{"formula": "single Na atom on suspended single-layer GaSe with one V_Se in the top face", "xc": "rev-vdW-DF2 on r²SCAN+rVV10 geometries", "remark": "not checked against measurements", "barrier to pass through the sheet from where it lands (from above) [eV]": 2.76, "barrier to pass through the sheet from where it lands (from below) [eV]": 2.87}